Computed values

When cubic BaZrO₃ is calculated with LDA, the static permittivity is 59.5. In the lab, BaZrO3 (Pm-3m) shows a static permittivity of 40 (perovskite, ceramic).
We ran MACE-MPA-0 (machine-learned potential) on TiNb4VN6 (P3m1) and found that its elastic constant C44 is 153.5 GPa.
When Ga₃AlN₃Sb (P3m1) is calculated with r²SCAN, the density of states within about 0.2 eV of the Fermi level is 0.141 states/eV per atom.
When the Fe-Ni compound FeNi₂ (Fmmm) is calculated with PBE, the density of states within about 0.4 eV of the Fermi level is 0.981 states/eV per atom, the spin polarisation near the Fermi level is -56.02 % and the largest spin moment on one atom is 2.701 μB.